Compound  Case  Functional  Remark  Ionization energy [eV]
GeP  2D slab, two monolayers stacked with a 180° twist, phosphorus above germanium  r2SCAN+D3(BJ)  doubtful  5.37